Calculated properties

With r²SCAN+rVV10, we obtain for GaN(0001) with 75% of the surface Ga atoms terminated by NH2 and 25% by NH3, after replacement of 8.6 NH2/nm² with Br (1.05 nm² cell) (remark: a rebuilt layer, which a real surface needn't reach; the polar slab has an unscreened field) a change in vacuum level on surface modification, aligned to the potential in the slab interior of 2.64 eV.
With PBEsol, we obtain for the band of the O-H stretch of hydrogen-bonded OH bonded to two Hf (the higher in wavenumber of 2 such; one mode per cell) at the reacting site after the step O-H* + SiCl4 → O-SiCl3* + HCl on hydroxylated monoclinic HfO2(-111) with terminal and bridging OH densities of 2.3 and 2.3 nm⁻² respectively (1.3 nm² cell) (remark: not checked against measurements; the product may have lower forms) an IR band intensity per simulation cell (electric field along the surface normal) of 46 km/mol.
Calculations on the reaction Li* + F* + Hdmae(g) → Li vacancy + Li(dmae)(g) + HF(g) (dmae = 2-dimethylaminoethoxide) at a top Li atom (originally bonded to 5 F) on LiF(100) (1.18 nm² cell) with RPBE//r²SCAN+rVV10 (remark: r2SCAN+rVV10 missed its lab check on which materials etch) yield an overall reaction energy per removed atom of 3.64 eV.
Calculations on the H_i–v_As center in zincblende gallium arsenide (net spin 1 μB at charge +1 and 0 μB at charge 0) with HISS (remark: one charge is never the lowest (negative U); such values missed their lab check) yield a relaxation energy in charge state 0, from the equilibrium geometry of charge state +1 of 0.77 eV.
With r2SCAN, we obtain for arsenic on the oxygen site at the undissociated basal-plane screw dislocation in zinc oxide [P63mc] (Burgers vector 1/3⟨11-20⟩, line along ⟨11-20⟩, core structure: shuffle set, in the middle of a six-membered ring, one defect per 12.9 Å of line) (remark: this method missed its lab check in Si; the core shifts or is rebuilt, so it depends on the defects' spacing) a binding energy to the dislocation (positive = attractive) for a mid-gap Fermi level, charge state +3 at the core and +1 in the bulk of 1.96 eV, an E_b to the dislocation (q = +3, E_b > 0 attractive) of 2.90 eV, an E_b to the dislocation (q = +2, E_b > 0 attractive) of 2.27 eV, an E_b to the dislocation (q = +1, E_b > 0 attractive) of 1.84 eV, an E_b to the dislocation (q = 0, E_b > 0 attractive) of 1.16 eV and an E_b to the dislocation (q = -1, E_b > 0 attractive) of 1.02 eV.
With r²SCAN-D4//ωB97X-D3(BJ), we obtain for the reactant complex of the gas-phase ligand exchange Co(tmeda)Cl2 + Zn(C2H5)2 → Co(tmeda)(C2H5)Cl + Zn(C2H5)Cl (quartet; tmeda: tetramethylethylenediamine) (remark: not checked against measurements) a ΔH_298 with respect to the isolated reactants of -47.5 kJ mol⁻¹.
Calculations on the v_B–O_N center in boron nitride [F-43m] (charge +1, spin 3/2, about C3v symmetry, nucleus: O with 3 B at 1.55 Å, part of the defect, 2.81 Å from the atom with the most spin) with HSE06 (remark: a state with opposed spins is lower; not HSE06's ground state) yield a p-projected spin magnetization within the atom's PAW sphere of 0.048 electrons.
Calculations on monoclinic (P21/c) Hf0.5Zr0.5O2 with Sr on 6.25% of the cation sites and compensating vacancies on 3.12% of the O sites (clamped to the polar phase's (001) plane at +2% biaxial strain, in its own lowest orientation, one quasi-random Hf15Zr15Sr2O62 cell) with HSE06 on r²SCAN+rVV10 geometries (remark: not checked against measurements) yield a ΔE_HOMO relative to the polar Pca2_1 film, aligned at the anions of 0.04 eV and a ΔE_C relative to the polar Pca21 film (aligned at the anions) of 0.32 eV.
Calculations on the reaction O-GaMe2* + N2O → O-GaMe(OMe)* + N2 (oxidant's insertion; following O-H* + GaMe3 → O-GaMe2* + CH4; the grafted Ga is bonded to one O and one OH of the surface) on low-cristobalite SiO2(101) carrying 4.9 single (Q³) SiOH groups per 100 Å² (1.63 nm² cell) with r²SCAN+rVV10 yield an energy of the slab's highest occupied state with respect to vacuum prior to reaction of -6.75 eV, a pre-reaction slab LUMO (vs. vacuum) of -1.49 eV, a Δμ_⊥ per cell (TS minus unreacted surface, positive toward vacuum) of 0.16 e Å and a net charge on the reacting Ga atom from Hirshfeld population analysis of the transition state of 0.45 e.
With RPBE, we obtain for W at the metal/ceramic-type coincidence boundary joining Cu(111) to the Si-terminated (111) face of 3C-SiC (one solute atom per 0.72 nm², matched at 13:9 surface cells, rotated by 13.9°, SiC strained by -1.4% and -1.4%) (remark: the same calculation in r2SCAN missed its lab check; an idealized interface, with no sites tried inside the SiC; the conductor would break within itself first) a change in ideal work of separation per segregant atom, Rice-Wang thermodynamic model, segregant on the Cu fracture surface (negative if embrittling) of 0.90 eV.
Calculations on the aqueous oxidation of the Si-Sb bond of SiH2(OH)-SbH2 (a cluster model of antimony-doped silicon) by HO2⁻ (3 further explicit waters, etchant at 1 mol/L, multistep oxidation) with DLPNO-CCSD(T)/CBS//B3LYP-D4 plus ωB97M-V/SMD solvation (remark: this method missed its lab check; the change with temperature is unreliable) yield a log10(k_Eyring/s⁻¹) per bond at 80 °C with 1 mol/L etchant of 6.4.
Calculations on the post-reaction complex for the gas-phase ligand metathesis Al(C2H5)2(CH3) + Zn(C2H5)2 → Al(C2H5)3 + Zn(C2H5)(CH3) (singlet) with ωB97X-D3(BJ) yield a distance between the Zn and C atoms that become bonded in the reaction of 2.12 Å and a Mayer bond order for the zinc–carbon bond established in the course of the reaction of 0.62.
Calculations on the Ti_Zr–F_O center in baddeleyite (zirconia) (charge +1, on the O site with 3 Zr at 2.05 to 2.16 Å, atom: O with 1 Ti at 1.88 Å and 2 Zr at 2.17 to 2.21 Å, 1.9 Å from the defect) with r2SCAN yield a ground-state partial charge on oxygen from Bader analysis of -1.21 e and a change in O Bader charge relative to the perfect crystal of 0.09 e.
Calculations on a 3-atom W cluster on Si(100)-(2×1), with one Cl on each dimer atom (lowest form found, including any reaction with the surface) with r²SCAN+rVV10 (remark: it reacts with the surface, and a lower structure may well be missing) yield a shortest intracluster W–W distance of 2.41 Å, a minimum distance to surface Cl atoms of 2.22 Å, a cluster net spin magnetic moment from Hirshfeld analysis of 0.0 Bohr magnetons and a cluster adhesion energy referenced to the unrelaxed gas-phase cluster in its supported shape (positive means bound) of 11.78 eV.
Calculations on Ge on Si's site next to a vacancy of Si in 4H-SiC [P63mc] (on the hexagonal site of Si and the hexagonal site of Si, net spin 3 μB at charge -1 and 2 μB at charge -2, in a metastable form at charge -2) with HSE06 (remark: the spin is unsure; the pair isn't bound at some charges; such energies were too low in their lab check) yield a vertical transition energy for radiative electron capture, initial charge state -1 of 0.31 eV, an optical ionization energy (vertical) for electron detrapping from charge -2 of 1.00 eV, a vertical photoluminescence energy for hole capture at charge -2 of 2.14 eV and a Franck-Condon photoionization energy for hole release from charge -1 of 2.83 eV.
With rev-vdW-DF2, we obtain for atomic O on mixed-terminated (Al/Rh) RhAl(110) precovered with 5.9 Al(CH3) species per nm² (1.01 nm² cell) (remark: an adsorbed state may be short-lived) a d_min(O–Al), adsorbate O to surface Al of 1.75 Å and a d_min(O–Rh), adsorbate O to surface Rh of 2.25 Å.
Calculations on BAs (F-43m) with Mg on 1.56% of the B sites (5.7×10²⁰ cm⁻³) (periodic array of neutral dopants, at the undoped r2SCAN lattice, no spin-orbit coupling) with TASK on r²SCAN geometries (remark: not checked against measurements) yield an E_v(doped) − E_v(undoped) for the lowest sublevel of the split edge of -0.642 eV, a VBM spectral weight (lowest split component) of 16 %, a ΔE on doping of the 2nd-lowest split VBM level of 0.170 eV and a spectral weight in the next-to-lowest level arising from valence band edge splitting of 82 %.
Calculations on the gas-phase dissociative ionization e⁻ + AlCl2(NEt2) → AlCl2 + NEt2⁺ (rearranged) + 2 e⁻ with CCSD(T)//ωB97X-D3(BJ) (remark: not checked against measurements) yield a thermochemical threshold at 0 K of 9.17 eV.
With r²SCAN-D4/SMD//B3LYP-D4, we obtain for the wet-etch step in which aqueous F⁻ breaks the Si-N bond of the SiCN cluster model SiF3-NHCH3 (3 further explicit waters, etchant at 1 mol/L, associative path) (remark: this method missed its lab check; no saddle was found, so a constrained structure stands in for it) an activation free energy from the separated reactants to the first transition state (Si–F bond formation) at 25 °C of 23.5 kJ mol⁻¹.
Calculations on O2 adsorbed on Rh(211) already carrying 2.8 CH2CHCH2 adsorbates per square nanometre (1.07 nm² cell) with r²SCAN+rVV10//rev-vdW-DF2 (remark: the same calculation in rev-vdW-DF2 missed its lab check on clean surfaces; an adsorbed state may be short-lived; it may split as it lands; the slab's lower magnetic state isn't used) yield a change in adsorption energy relative to the clean surface (positive = weaker binding) of 0.29 eV.
With r2SCAN, we obtain for the Zn_Ga–Ca_Ga center in beta-gallium oxide (in its lowest form at each charge) (remark: the pair may not be bound; not checked against measurements) a relaxation volume ΔV_rel of the -2 charge state, Fermi energy at the valence band edge of 16.2 Å3, a defect relaxation volume in charge state -2 at E_F = E_CBM of 1.7 Å3, a ∂E^f/∂ε_biax, (001) plane, tensile ε > 0, q = -2, E_F = VBM of -274 meV/% and a ∂E_form/∂ε for [100] uniaxial loading with free lateral relaxation, tensile strain positive, charge -2, Fermi energy at the VBM of -61 meV/%.
With r2SCAN, we obtain for Ti_Al in rhombohedral lanthanum aluminate a nearest-neighbour Ti–O distance, charge state +1 of 1.94 Å, a Ti displacement from the ideal lattice site, charge state +1 of 0.00 Å, a nearest-neighbour Ti–O distance, charge state 0 of 1.99 Å, a Ti displacement from the ideal lattice site, charge state 0 of 0.00 Å, a nearest-neighbour Ti–O distance, charge state -1 of 2.01 Å and a Ti displacement from the ideal lattice site, charge state -1 of 0.00 Å.
Calculations on a Zn atom (bonded to 4 O and 1 H; to 4 O without the defect; 2.00 Å from the defect) at an O vacancy with one H 2.2 Å away (charge -1; as H on metal; the missing O was bonded to 1 Ga and 2 Zn; the metals nearest to the vacant site are Zn at 1.6 Å, Ga at 1.7 Å, Zn at 1.7 Å, Zn at 2.7 Å and Zn at 3.3 Å) in amorphous InGaZnO4 with LAK on r²SCAN geometries (remark: such values missed their lab check; a learned potential made the glass; it may ionize in a larger cell; metals trap two of the electrons, and in HSE06 such forms are almost never as stable as charge +1) yield a ⁶⁷Zn NMR quadrupolar coupling parameter C_Q of -24.8 MHz.
Calculations on the etch reaction 1/2 Al2O3(s) + 3 HCl(g) + PEt3(g) → AlCl3(PEt3)(g) + 1.5 H2O(g) of bulk Al2O3 [R-3c] with ωB97M-V//r²SCAN+rVV10 (remark: only r2SCAN+rVV10 has a lab check's verdict) yield an overall reaction energy per removed atom of -0.09 eV.
Calculations on Nb_Hf-doped HfS2 (P-3m1) at 11.1% site fraction, 1.7×10²¹ Nb/cm³ (bulk layered crystal, periodic array of neutral dopants, at the undoped r2SCAN+rVV10 lattice, no spin-orbit coupling) with LAK on r²SCAN+rVV10 geometries (remark: not checked against measurements; its carriers are neither clearly free nor bound) yield an average energy of the spin-minority Nb d-derived level within the conduction band, referenced to the valence-band maximum of 1.90 eV, a bottom of the minority-spin niobium d level in the conduction band above the valence band edge of 1.49 eV, an E_top(Nb d, minority spin, in CB) − E_VBM of 2.79 eV, an occupancy of the minority-spin Nb d level in the conduction band of 0.0 % and a minority-spin Nb d conduction-band level weight on Nb of 43 %.
With r2SCAN, we obtain for Re on Sn's site in rutile SnO2 [P42/mnm] (in its lowest form at each charge) (remark: the supercell may bias an open shell's anisotropy; not checked against measurements) a lowest diagonal component of the elastic dipole tensor in its principal axes, for charge state +2 and a Fermi level at the valence band edge (positive if it swells the crystal) of -9.5 eV, a median eigenvalue of P_ij for q = +2 and E_F = E_v (positive = lattice expansion) of -3.9 eV and a largest principal value of the elastic dipole tensor in charge state +2 with the Fermi level at the VBM (positive for lattice expansion) of -3.5 eV.
With rev-vdW-DF2//r²SCAN+rVV10, we obtain for Si0.5Ge0.5(100)-(2×1), with one H on each dimer atom, after adsorbing 3.3 HF per nm² (1.23 nm² cell) (remark: a rebuilt layer, which a real surface needn't reach; one random arrangement of the alloy; r2SCAN+rVV10 missed its lab check on level shifts) a change in vacuum level on surface modification, aligned to the potential in the slab interior of 0.49 eV.
With RPBE + transition-state theory with a kT/h prefactor, we obtain for a threefold-coordinated Ga atom with one dangling bond and three N neighbours, near the interface between SiO2 and the polar faces of Al0.25Ga0.75N (0.6 Å into the Al0.25Ga0.75N from interface 1, the metal face, (0001), of Al0.25Ga0.75N against SiO2, total charge 0, reaction: among the atoms of Ga• + H2S, a step that breaks Ga-O and S-H and forms Al-S, Ga-O and O-H) (remark: one path at one site in one model; a more direct path may be much lower; not checked against measurements) a decadic logarithm of the forward rate constant in 1/s, corrected for zero-point energy, at 125 °C of 3.7, a decadic logarithm of the forward rate constant in 1/s, corrected for zero-point energy, at 400 °C of 7.7, a log10(k_rev/s⁻¹) with zero-point energy correction at 125 °C of 0.4 and a log10(k_rev/s⁻¹) with zero-point energy correction at 400 °C of 5.7.
With HISS, we obtain for C_La in hexagonal lanthanum oxide [P-3m1] (net spin 1 μB at charge -2 and 2 μB at charge -3, in a metastable form at charge -3) (remark: it has rearranged away from the named sites; one charge is never the lowest (negative U); the same atoms are lower as another defect; from an extrapolated curve; such barriers missed their lab check, and real ones can be far lower) a Marcus electron-capture barrier, q = -2 of 0.12 eV.
With r2SCAN, we obtain for Sb_i in zirconium disilicide [Cmcm] (remark: not checked against measurements; it pushes an atom of Si off its site) a heat of solution of Sb from bulk antimony of 4.13 eV.
With r2SCAN, we obtain for vanadium disilicide(0001) surface [P6222] (C40 structure, 19.0 Å slab, relaxed in the 1×1 cell, cut between atomic planes 2.11 Å apart, with V and Si outermost on both sides, for the V atom 2.16 Å below the outermost atom) (remark: r2SCAN probably overstates the clean faces' magnetism) an atomic displacement along the outward surface normal from the bulk-truncated position of 0.00 Å, a lateral displacement relative to the bulk-terminated position of 0.00 Å, a Bader charge of 0.85 e, a minimum V-Si distance of 2.487 Å and an atomic magnetic moment of 0.15 Bohr magnetons.
Calculations on one impact of a neutral 35 eV Ar atom on rearranged configuration of F- and NH-bearing amorphous Si3N4 (incident along the normal, aimed at a point 0.1 Å from the highest Si atom, on a line that passes 0.69 Å from F 0.6 Å above the top and 0.10 Å from Si 0.8 Å below the top, slab at 0 K, depths below the host's highest atom, negative above it) with r²SCAN molecular dynamics (remark: the total energy wasn't well conserved; one trajectory, not a mean; a learned potential made the glass) yield an E_kin,proj(t = 33.1 fs) of 7.22 eV, an E_kin,proj(t = 48.8 fs) of 2.02 eV, an E_kin,proj(t = 84.1 fs) of 3.24 eV, an E_kin,proj(t = 99.6 fs) of 3.34 eV, an E_kin,proj(t = 115.3 fs) of 3.46 eV and an E_kin,proj(t = 145.9 fs) of 3.51 eV.